DFT results

α-cristobalite SiO2(101) with 4.9 single silanols per nm², band of the O-H stretch of OH bonded to Si (one mode per cell) at the reacting site after the step Hf-O-H* + ZnEt2 → Hf-O-ZnEt* + C2H6 (earlier: HfCl4 binds at O-H and loses Cl as HCl, then H2O replaces the grafted group's Cl with OH, releasing HCl (three times)), 1.6 nm² cell by rev-vdW-DF2 (remark: the product may have lower forms) => average length of the bonds undergoing the stretching vibration 0.975 Å